- single Co adatom on Mo(110) with 0.25 ML Si substituted into the top layer: transition-state theory on r2SCAN+rVV10 (remark: not checked against measurements; functionals disagree on its spin; the added element's arrangement is assumed; the prefactor is assumed, and may be tenfold off) rate per path of the adatom exchange mechanism with a surface-layer atom at 25 °C 0.90 s⁻¹, rate per path of the adatom exchange mechanism with a surface-layer atom at 100 °C 330 s⁻¹, rate per path of the adatom exchange mechanism with a surface-layer atom at 250 °C 270000 s⁻¹, rate per path of the adatom exchange mechanism with a surface-layer atom at 400 °C 1.1e+07 s⁻¹